Q: What does r2SCAN+U give for MnNa2F5 (#14)?
A: The mean atoms-in-molecules (AIM) basin volume for Na is 8.4 Å³, the mean atoms-in-molecules (AIM) basin volume for Mn is 7.6 Å³ and the mean atoms-in-molecules (AIM) basin volume for F is 15.6 Å³.

Task: estimate the r²SCAN result for CuLi2Br2Cl (#36).
Answer: mean atoms-in-molecules (AIM) basin volume for Li 3.8 Å³, mean atoms-in-molecules (AIM) basin volume for Cu 15.8 Å³, mean atoms-in-molecules (AIM) basin volume for Br 40.8 Å³ and mean atoms-in-molecules (AIM) basin volume for Cl 31.4 Å³

Task: estimate the r2SCAN+U result for Ni9CuO10 (#2).
Answer: mean atoms-in-molecules (AIM) basin volume for Cu 8.4 Å³, mean atoms-in-molecules (AIM) basin volume for Ni 8.3 Å³ and mean atoms-in-molecules (AIM) basin volume for O 10.0 Å³

Q: What does r2SCAN+rVV10 give for bobierrite (Mg3(PO4)2·8H2O)?
A: The mean atoms-in-molecules (AIM) basin volume for Mg is 4.6 Å³, the mean atoms-in-molecules (AIM) basin volume for H is 1.7 Å³, the mean atoms-in-molecules (AIM) basin volume for P is 2.7 Å³ and the mean atoms-in-molecules (AIM) basin volume for O is 15.7 Å³.

Q: What does r²SCAN give for Mo2Be3B2 (C2/m)?
A: The mean atoms-in-molecules (AIM) basin volume for Mo is 16.5 Å³, the mean atoms-in-molecules (AIM) basin volume for Be is 2.9 Å³ and the mean atoms-in-molecules (AIM) basin volume for B is 11.8 Å³.

Task: estimate the r²SCAN result for Pd2CuAl (Fm-3m).
Answer: mean atoms-in-molecules (AIM) basin volume for Pd 18.4 Å³, mean atoms-in-molecules (AIM) basin volume for Cu 11.0 Å³ and mean atoms-in-molecules (AIM) basin volume for Al 6.4 Å³

Q: What does r²SCAN give for PdPt3Ge4 (Pm)?
A: The mean atoms-in-molecules (AIM) basin volume for Pd is 16.6 Å³, the mean atoms-in-molecules (AIM) basin volume for Pt is 19.3 Å³ and the mean atoms-in-molecules (AIM) basin volume for Ge is 14.1 Å³.

Task: estimate the r²SCAN result for MnRaS3 (#194).
Answer: mean atoms-in-molecules (AIM) basin volume for Ra 29.7 Å³, mean atoms-in-molecules (AIM) basin volume for Mn 8.9 Å³ and mean atoms-in-molecules (AIM) basin volume for S 26.0 Å³

Q: What does r2SCAN+rVV10 give for AlFrS3 (#14)?
A: The mean atoms-in-molecules (AIM) basin volume for Fr is 42.0 Å³, the mean atoms-in-molecules (AIM) basin volume for Al is 5.0 Å³ and the mean atoms-in-molecules (AIM) basin volume for S is 32.3 Å³.

Q: What does r²SCAN give for YIr2Ga2 (P4/nmm)?
A: The mean atoms-in-molecules (AIM) basin volume for Y is 15.3 Å³, the mean atoms-in-molecules (AIM) basin volume for Ir is 23.9 Å³ and the mean atoms-in-molecules (AIM) basin volume for Ga is 13.3 Å³.

Task: estimate the r2SCAN+rVV10 result for AlSiSe (#166).
Answer: mean atoms-in-molecules (AIM) basin volume for Al 7.5 Å³, mean atoms-in-molecules (AIM) basin volume for Si 24.7 Å³ and mean atoms-in-molecules (AIM) basin volume for Se 38.0 Å³

Task: estimate the r²SCAN result for Ti3AuC2 (P63/mmc).
Answer: mean atoms-in-molecules (AIM) basin volume for Ti 8.8 Å³, mean atoms-in-molecules (AIM) basin volume for Au 23.8 Å³ and mean atoms-in-molecules (AIM) basin volume for C 12.9 Å³

Task: estimate the r²SCAN result for Pt6CrZr (#123).
Answer: mean atoms-in-molecules (AIM) basin volume for Zr 11.2 Å³, mean atoms-in-molecules (AIM) basin volume for Cr 9.9 Å³ and mean atoms-in-molecules (AIM) basin volume for Pt 17.3 Å³

Q: What does r²SCAN give for Ga2Sr2Si (#12)?
A: The mean atoms-in-molecules (AIM) basin volume for Sr is 21.1 Å³, the mean atoms-in-molecules (AIM) basin volume for Ga is 30.5 Å³ and the mean atoms-in-molecules (AIM) basin volume for Si is 29.6 Å³.

Task: estimate the r²SCAN result for Ga2Ag4Mg (#70).
Answer: mean atoms-in-molecules (AIM) basin volume for Mg 7.1 Å³, mean atoms-in-molecules (AIM) basin volume for Ag 20.6 Å³ and mean atoms-in-molecules (AIM) basin volume for Ga 18.0 Å³

Q: What does r²SCAN give for Ir2ThGe2 (#129)?
A: The mean atoms-in-molecules (AIM) basin volume for Th is 21.0 Å³, the mean atoms-in-molecules (AIM) basin volume for Ir is 21.3 Å³ and the mean atoms-in-molecules (AIM) basin volume for Ge is 14.0 Å³.

Q: What does r2SCAN+U give for CePbLiBr6 (#163)?
A: The mean atoms-in-molecules (AIM) basin volume for Li is 4.0 Å³, the mean atoms-in-molecules (AIM) basin volume for Pb is 25.9 Å³, the mean atoms-in-molecules (AIM) basin volume for Ce is 21.1 Å³ and the mean atoms-in-molecules (AIM) basin volume for Br is 40.7 Å³.

Q: What does r2SCAN+rVV10 give for PuCu2Ra2S5 (#12)?
A: The mean atoms-in-molecules (AIM) basin volume for Ra is 29.0 Å³, the mean atoms-in-molecules (AIM) basin volume for Cu is 13.4 Å³, the mean atoms-in-molecules (AIM) basin volume for Pu is 18.8 Å³ and the mean atoms-in-molecules (AIM) basin volume for S is 27.0 Å³.

Task: estimate the r2SCAN+U+rVV10 result for MnGa2I2Cl6 (C2/m).
Answer: mean atoms-in-molecules (AIM) basin volume for Mn 11.6 Å³, mean atoms-in-molecules (AIM) basin volume for Ga 12.3 Å³, mean atoms-in-molecules (AIM) basin volume for I 50.5 Å³ and mean atoms-in-molecules (AIM) basin volume for Cl 31.5 Å³

Q: What does r²SCAN give for Al9Fe2La (#191)?
A: The mean atoms-in-molecules (AIM) basin volume for La is 25.2 Å³, the mean atoms-in-molecules (AIM) basin volume for Fe is 34.4 Å³ and the mean atoms-in-molecules (AIM) basin volume for Al is 12.6 Å³.

Q: What does r²SCAN give for V4SiTe4S4 (#216)?
A: The mean atoms-in-molecules (AIM) basin volume for V is 10.5 Å³, the mean atoms-in-molecules (AIM) basin volume for Si is 16.4 Å³, the mean atoms-in-molecules (AIM) basin volume for Te is 33.7 Å³ and the mean atoms-in-molecules (AIM) basin volume for S is 28.3 Å³.

Task: estimate the r²SCAN result for Ga2Co3Fe3 (#47).
Answer: mean atoms-in-molecules (AIM) basin volume for Fe 11.3 Å³, mean atoms-in-molecules (AIM) basin volume for Co 12.0 Å³ and mean atoms-in-molecules (AIM) basin volume for Ga 12.0 Å³

Q: What does r²SCAN give for Al3NiSc (#11)?
A: The mean atoms-in-molecules (AIM) basin volume for Sc is 12.7 Å³, the mean atoms-in-molecules (AIM) basin volume for Ni is 27.8 Å³ and the mean atoms-in-molecules (AIM) basin volume for Al is 13.4 Å³.

Task: estimate the r²SCAN result for Zr3Au4Zn2 (C2/m).
Answer: mean atoms-in-molecules (AIM) basin volume for Zr 14.5 Å³, mean atoms-in-molecules (AIM) basin volume for Au 22.3 Å³ and mean atoms-in-molecules (AIM) basin volume for Zn 13.7 Å³

Q: What does r²SCAN give for PdSe (palladium monoselenide) (#135)?
A: The mean atoms-in-molecules (AIM) basin volume for Pd is 19.1 Å³ and the mean atoms-in-molecules (AIM) basin volume for Se is 21.0 Å³.

Q: What does r²SCAN give for La3Co4Al4 (I-43m)?
A: The mean atoms-in-molecules (AIM) basin volume for La is 23.2 Å³, the mean atoms-in-molecules (AIM) basin volume for Co is 20.8 Å³ and the mean atoms-in-molecules (AIM) basin volume for Al is 14.9 Å³.

Q: What does r²SCAN give for AgHgF3 (R3c)?
A: The mean atoms-in-molecules (AIM) basin volume for Ag is 17.8 Å³, the mean atoms-in-molecules (AIM) basin volume for Hg is 17.4 Å³ and the mean atoms-in-molecules (AIM) basin volume for F is 12.5 Å³.

Q: What does r²SCAN give for ZnNi8Zr3 (#160)?
A: The mean atoms-in-molecules (AIM) basin volume for Zr is 13.4 Å³, the mean atoms-in-molecules (AIM) basin volume for Ni is 13.1 Å³ and the mean atoms-in-molecules (AIM) basin volume for Zn is 13.6 Å³.

Q: What does r²SCAN give for GeO (P212121)?
A: The mean atoms-in-molecules (AIM) basin volume for Ge is 17.0 Å³ and the mean atoms-in-molecules (AIM) basin volume for O is 13.8 Å³.

Q: What does r²SCAN give for Ca2BN2Br (#166)?
A: The mean atoms-in-molecules (AIM) basin volume for Ca is 13.3 Å³, the mean atoms-in-molecules (AIM) basin volume for B is 3.8 Å³, the mean atoms-in-molecules (AIM) basin volume for N is 23.0 Å³ and the mean atoms-in-molecules (AIM) basin volume for Br is 34.6 Å³.

Q: What does r²SCAN give for Ba2Ga3Al4Ge (P-4m2)?
A: The mean atoms-in-molecules (AIM) basin volume for Ba is 26.1 Å³, the mean atoms-in-molecules (AIM) basin volume for Ga is 28.4 Å³, the mean atoms-in-molecules (AIM) basin volume for Al is 15.3 Å³ and the mean atoms-in-molecules (AIM) basin volume for Ge is 28.9 Å³.

Q: What does r²SCAN give for InMnY3S7 (#173)?
A: The mean atoms-in-molecules (AIM) basin volume for Y is 14.8 Å³, the mean atoms-in-molecules (AIM) basin volume for Mn is 11.0 Å³, the mean atoms-in-molecules (AIM) basin volume for In is 16.6 Å³ and the mean atoms-in-molecules (AIM) basin volume for S is 26.9 Å³.